First-principles data

DFT (PBE) predicts that MnCoP (P-62m) ((0001) biaxial strain, ε = -1.2%) has an electronic DOS in a window of about ±0.2 eV centered on the Fermi energy of 0.562 states/eV per atom, a DOS spin polarization near E$_F$ of -47.09 %, a maximum site-projected spin moment of 2.651 Bohr magnetons, a strain energy per atom of 3.889 meV/atom and an average in-plane stress (tensile positive) of -4.574 GPa.
DFT (PBE) gives Pd$_3$GaBiS$_2$ (R-3m) ((10-10) biaxial strain, ε = -1.5%) a length of lattice vector c of 14.31 Å, a crystal density of 8.195 g/cm3, a mean nearest-neighbor separation of 2.523 Å, a shortest center-to-vertex distance in the Bi coordination polyhedron of 2.890 Å, a distance from bismuth to the furthest atom in its first coordination sphere of 2.914 Å and a relative change in the (10-10) interplanar spacing of 1.768 %.
DFT (PBE) predicts that CdHg$_2$SeTe$_2$ (P3m1) has an atomic volume of 34.4 Å^3/atom.
PET-MAD-S 1.6 (machine-learned potential) gives Ta$_2$W$_3$VC$_6$ (Cm) ((010) biaxial strain, ε = -2%) a strain energy per atom of 15.78 meV/atom and an average in-plane stress (tensile positive) of -12.04 GPa.